Simulation summary

compound & symmetry & system & theory & remark & result \\
\hline
TiO$_{2}$ (rutile) & - & (110) film strained 50% of the way to the lattice of RuO2, space group Cmm2, the ideal rutile cell's axes a ≤ b & DFT-PBEsol & not checked against measurements; functionals disagree on how polar it is; undoped rutile TiO2 comes out much too soft & mean polar displacement of Ti along a 0.000 Å; mean polar displacement of Ti along b 0.000 Å; mean polar displacement of Ti along c 0.106 Å \\
wurtzite AlN & P63mc & Si on Al's site next to a vacancy of N, charge 0, atom: Si with 3 N at 1.82 to 1.85 Å, part of the defect & r2SCAN ΔSCF & such values missed their lab check; the frozen core may make Si's shifts 10 to 20% too large & core-level Si 2p binding-energy shift (relative to Si on Al's site at charge +1) -2.26 eV; initial-state part of the Si 2p shift (relative to Si on Al's site at charge +1) -1.72 eV; final-state (screening) part of the Si 2p shift (relative to Si on Al's site at charge +1) -0.54 eV \\
bare C54-TiSi$_{2}$(001) slab & - & tricarbonyl(trimethylenemethane)ruthenium adsorbed on a full inhibitor layer of acetylacetone (enol) (bound by Hacac → C5H7O2* + H*; 2.6 per nm²), at a gas pressure of 10 Pa, in a 1.57 nm² simulation cell & transition-state theory on rev-vdW-DF2//r2SCAN+rVV10 & not checked against measurements; the slab has a lower form; with estimated vibrations & log10 of the equilibrium fractional coverage by the intact molecule, ignoring reactions (250 °C) -9.4 \\
amorphous oxide of In and Zn in the atomic ratio 1:1 & - & O atom (neighbours In at 2.12 Å (which has 6 O), In at 2.13 Å (6 O), In at 2.15 Å (6 O), In at 2.57 Å (5 O)), quenched structure 2, no defects & HSE06 ΔSCF on r2SCAN geometries & not checked against measurements; a learned potential made the glass & core-level O 1s binding-energy shift (relative to its element's mean in the defect-free film) -0.39 eV \\
gaseous OH & - & name: hydroxyl radical & ωB97X-D3(BJ) & - & O-H distance 0.975 Å \\
2H-tungsten disulfide & - & tungsten divacancy (V$_\text{W}$–V$_\text{W}$), 2H polytype, at the measured lattice, charge 0, atom: S with 2 S at 2.10 to 2.57 Å and 2 W at 2.31 to 2.83 Å, part of the defect & DFT-r2SCAN & - & Bader charge of S (ground state) -0.15 e \\
reaction TaNBr* + H* → TaN* + HBr* on N-terminated ε-TaN(10-11) & - & - & rev-vdW-DF2 & this method puts whole depositions too far uphill & reaction energy (each species adsorbed separately) 2.79 eV \\
magnesium oxide & - & Fe interstitial defect, charge state +1, 3 unpaired electrons & HSE06 (partly with r2SCAN force constants) + T-matrix & not checked against measurements; the defect's scattering is probably a little low; a weak resonance can come from the cell's size; leaves out scattering by the defect's spin or reorientation; rough, as an atom is too loosely held to be harmonic & resonant phonon-scattering frequency 0.51 THz \\
ferroelectric lithium niobate & - & W atom occupying a Li lattice site & r2SCAN with HSE06 band edges & spin-orbit coupling matters here, and is left out; less sure for a partly filled d or f shell; the host's gap is unsure & transition level above valence band (+1/-1) 3.99 eV; transition level below conduction band (+1/-1) 1.04 eV \\
the reaction CH3N* → CH2N* + H* on Si-terminated PtSi(011) (axes b < a < c) & - & - & optB88-vdW//rev-vdW-DF2 & the same calculation in rev-vdW-DF2 missed its lab check; the surface itself rearranges & activation barrier from the adsorbed reactant 0.63 eV \\
gaseous CdS & - & name: cadmium monosulfide & ωB97X-D3(BJ) & - & Cd-S distance 2.229 Å \\
the gas-phase dissociation n-C5H12⁺ → nPr + C2H5⁺ & - & parent molecule: pentane & ωB97M-V//ωB97X-D3(BJ) & not checked against measurements & dissociation energy at 0 K 1.69 eV \\
amorphous oxide of In and Ga in the atomic ratio 2:1 & - & O atom (bonded to 2 In and 1 Ga; 2.69 Å from the defect) at interstitial H (charge -1; as H on metal; nearest metals Ga at 1.5 Å, Ga at 2.6 Å, Ga at 2.9 Å, In at 2.9 Å and In at 3.3 Å) & DFT-r2SCAN & such values missed their lab check; a learned potential made the glass; usually not the lowest form at this charge; includes a lasting rearrangement of the glass & quadrupole coupling C_Q of ¹⁷O 5.78 MHz; field-gradient asymmetry η 0.43 \\
gaseous Ga(NH2)2 & - & name: diamidogallium & PBE0-D3(BJ)//ωB97X-D3(BJ) & not checked against measurements & vertical ionization energy 7.88 eV; adiabatic ionization energy 6.62 eV; vertical electron affinity 0.94 eV; adiabatic electron affinity 1.35 eV; anion vertical detachment energy 1.69 eV \\
gas-phase ion-pair formation e⁻ + SnMe2Et → SnMeEt⁺ + CH3⁻ + e⁻ & - & - & CCSD(T)//ωB97X-D3(BJ) & not checked against measurements & thermochemical threshold energy at 0 K 9.20 eV \\
zinc- and silicon-codoped wurtzite AlN, with 16.7% and 16.7% of cation sites occupied, respectively & - & film orientation (0001), -3% biaxial strain, Al$_{32}$Zn$_{8}$Si$_{8}$N$_{48}$ simulation cell, one quasi-random structure & r2SCAN+rVV10 & this method missed its lab check & electromechanical coupling kt² 1.4 % \\
an isolated pair of neutral Al and Ga atoms & - & lowest electronic state found, spin-unrestricted & scalar-relativistic r2SCAN & - & net number of unpaired spins (1.8 Å apart) 2; net number of unpaired spins (2 Å apart) 2; net number of unpaired spins (2.2 Å apart) 2 \\
gallium nitride & - & Cd atom occupying a Ga lattice site, net spin moment: 1 μB for charge 0, 0 μB for charge -1 & DFT-r2SCAN & from an extrapolated curve; such barriers missed their lab check, and real ones can be far lower & classical capture barrier from the configuration-coordinate curves (hole capture at charge -1) 0.00 eV \\
polar orthorhombic (Pca21) ZrO2 with Sc on 6.25% of the cation sites and compensating vacancies on 1.56% of the O sites & - & (111) film at -1% biaxial strain, one quasi-random Zr30Sc2O63 cell, single domain, axis 1 the long one and 3 along the polarization as counted from fluorite & DFT-PBEsol & not checked against measurements & elastic constant C11 375 GPa; elastic constant C22 373 GPa; elastic constant C33 370 GPa; elastic constant C23 131 GPa; elastic constant C13 123 GPa; elastic constant C12 159 GPa \\
Hf$_{0.5}$Zr$_{0.5}$O$_{2}$, polar orthorhombic Pca21 structure, O sublattice 3.12% vacant with no charge compensation & - & film orientation (111), 0% biaxial strain, Hf$_{16}$Zr$_{16}$O$_{62}$ simulation cell, one quasi-random structure & DFT-r2SCAN & not checked against measurements & theoretical band gap (counting any defect levels) 1.7 eV \\
the gas-phase dissociative ionization e⁻ + WOCl2 → WOCl⁺ + Cl + 2 e⁻ & - & - & r2SCAN-D4//ωB97X-D3(BJ) & not checked against measurements; a ground state's spin is unsure & thermochemical threshold energy at 0 K 13.20 eV \\
a-In–Ga–Zn–O with cation ratio In:Ga:Zn = 1:3:2 & - & In atom (neighbours O at 2.08, 2.13, 2.18, 2.20 and 2.22 Å; nearest metal Zn at 3.04 Å; 3.1 Å from the defect) at interstitial H (charge 0; as H on metal; nearest metals In at 2.2 Å, Ga at 2.7 Å, Ga at 2.9 Å, Zn at 3.0 Å and Zn at 3.0 Å) & LAK on r2SCAN geometries & a learned potential made the glass; this form is never the stable one in HSE06 & net s spin on the atom (in its PAW sphere) -0.001 electrons; net p spin on the atom (in its PAW sphere) -0.001 electrons; net d spin on the atom (in its PAW sphere) 0.000 electrons \\
P substituting for Al at the Σ9 (221)[1-10] symmetric tilt grain boundary in CsCl-type NiAl & - & substituting for Al 2.7 Å from the boundary plane, one solute atom per 0.74 nm² & DFT-r2SCAN & not checked against measurements & segregation energy from a substitutional site in bulk NiAl (negative if bound) -0.20 eV \\
Cu(100) with its terrace covered by 3.9 F per nm² & - & etch step *CuF + *F → CuF2(g) (the Cu is an adatom, and takes F from the terrace), surface area of 1.01 nm² per cell & RPBE//r2SCAN+rVV10 & not checked against measurements & reaction energy (to the adsorbed products, before desorption) -0.36 eV \\